Relaxed structures from a DFT study of Mn substituting for Si at the Σ9 (221)[1-10] symmetric tilt grain boundary in fluorite CoSi2

They can include metastable forms and reference structures, such as a clean host or a free molecule. Learned potentials proposed many of the starting structures, and made any amorphous part.

A bicrystal and its third vector (Co28MnSi55, net moment 2.4 μB), relaxed in r2SCAN:
84
Lattice="3.7587 0 0.0057 0 11.276 -0.0043 0.0382 -0.0096 24.9255" pbc="T T T"
Si 0.993 6.167 0.251
Co 2.867 4.998 0.61
Si 0.977 3.66 0.828
Si 2.854 9.272 1.08
Co 0.975 8.117 1.345
Si 2.857 6.881 1.873
Si 0.989 1.27 2.017
Co 2.867 0.014 2.141
Si 0.983 9.996 2.729
Si 2.863 4.389 2.753
Co 0.985 3.142 3.122
Si 2.866 1.881 3.613
Si 0.982 7.518 3.611
Co 2.861 6.284 4.068
Si 2.863 10.682 4.443
Si 0.983 5.018 4.487
Co 0.984 9.429 4.894
Si 0.984 2.523 5.358
Si 2.863 8.172 5.378
Co 2.863 1.274 5.827
Si 0.984 0.004 6.251
Si 2.862 5.63 6.251
Co 0.983 4.376 6.693
Si 0.984 8.775 7.111
Si 2.863 3.137 7.193
Co 2.863 7.509 7.577
Si 2.863 0.669 8.048
Si 0.984 6.247 8.049
Co 0.984 10.654 8.459
Si 0.984 3.782 8.858
Si 2.863 9.383 8.894
Co 2.863 2.568 9.516
Si 0.984 1.212 9.744
Si 2.863 6.841 9.721
Co 0.984 5.562 10.3
Si 0.984 9.957 10.645
Co 2.864 8.677 11.132
Mn 0.985 3.297 11.375
Si 0.985 7.532 11.405
Si 2.863 4.923 11.563
Si 2.864 1.769 11.655
Co 0.985 0.589 11.914
Si 2.864 10.602 12.239
Co 0.983 5.788 12.827
Si 2.864 7.311 13.197
Co 2.865 3.453 13.488
Si 0.985 2.042 13.578
Si 0.985 4.362 14.469
Si 2.864 10.064 14.466
Co 0.985 0.11 14.691
Si 0.984 6.811 15.002
Si 2.864 1.32 15.193
Co 2.864 8.055 15.41
Si 0.985 9.364 15.968
Si 2.865 3.797 16.067
Co 0.985 5.022 16.534
Si 0.985 0.635 16.931
Si 2.865 6.291 16.949
Co 2.864 1.925 17.332
Si 2.865 8.733 17.728
Si 0.985 3.157 17.888
Co 0.985 9.991 18.174
Si 2.865 -0.001 18.645
Si 0.985 5.664 18.719
Co 2.865 6.916 19.171
Si 2.865 2.536 19.561
Si 0.985 8.175 19.579
Co 0.985 3.803 20.075
Si 0.987 10.641 20.405
Si 2.864 5.05 20.542
Co 2.866 0.633 20.839
Si 0.987 1.872 21.312
Si 2.862 7.53 21.363
Co 0.985 8.792 21.829
Si 0.985 4.37 22.233
Si 2.865 10.042 22.189
Co 2.859 5.669 22.857
Si 2.871 1.234 23.042
Si 0.979 6.933 22.958
Co 0.994 2.467 23.564
Si 2.873 3.613 23.854
Si 0.995 9.326 24.118
Co 2.865 10.653 24.344
Si 0.979 0.55 24.695
